Zn₆S₅Se (No. 21); DFT (PBEsol); formation energy -0.80 eV/atom
FeCo₄Ni₂Pd (No. 6); r2SCAN meta-GGA; mean distance from Ni to its 12 nearest neighbours 2.532 Å
TaNb₂W₂Mo, thin (100)-oriented layer, slab thickness of about 10 Å, indexed in the ordered cell, Mo atoms nearest the surface replaced with Ti; HSE06 hybrid DFT; density of states within about 0.2 eV of the Fermi level 0.892 states/eV per atom
La₂Ni (No. 12); r2SCAN meta-GGA (remark: doubtful: it relaxed to a cell whose proportions differ from the given one's by over 8%); volume 28.1 Å³/atom
ZrMoSe₃Te (No. 156), phosphorus-on-selenium substitution (P_Se) (site 3 of 3), 1-in-12 replacement; r²SCAN+rVV10; substitution energy 1.48 eV
SnZnTe₂, neutral tin vacancy (V_Sn) in a sheet, 36-atom supercell, referenced to the pure elements; r²SCAN+SOC (remark: doubtful: it includes the strain energy of another functional's geometry); formation energy 1.37 eV
Co₂Ni₃ (No. 139); SevenNet-l3i5 (machine-learned potential); formation energy -0.02 eV/atom
CsNaPH (No. 156), calcium-on-sodium substitution (Ca_Na), 1-in-9 replacement; r2SCAN meta-GGA; net spin moment of the cell 1 μB
Fr2SiCl6 (Fm-3m), neutral Cl vacancy, 36-atom cell; r2SCAN meta-GGA; mean outward shift of the defect site's first shell of neighbours 0.098 Å; largest shift of a host atom 0.105 Å
W₃VS₇Se (No. 6), neutral sulfur vacancy (Vac_S) (site 4 of 7), 24-atom supercell, referenced to the pure elements; MACE-MPA-0 (machine-learned potential) (remark: doubtful: it includes the strain energy of another functional's geometry); formation energy 2.63 eV
(101̄0) Sc₃RhAl₃Si₂ surface (No. 189), thickness t = 5.7 Å; DFT (PBEsol); surface energy 1.70 J/m2
Hf₆Al₂N (No. 225); TM (remark: doubtful: it includes the strain energy of another functional's geometry); formation energy -0.58 eV/atom